First-principles data

At the r2SCAN meta-GGA level, Mg5GaSn4 (P4/mmm) shows a states at the Fermi level of 0.39 per eV per atom.
According to r2SCAN meta-GGA, Cs2Rb3NpO6 (C2/m) has a field gradient Vzz (Cs) of 19.3 ×10²¹ V/m², a field gradient's asymmetry (Cs) of 0.10, a quadrupole coupling size (Cs) of 1.60 MHz, a highest NQR line (Cs) of 0.343 MHz, a field gradient Vzz (Np) of -5.69 ×10²¹ V/m² and a field gradient's asymmetry (Np) of 0.08.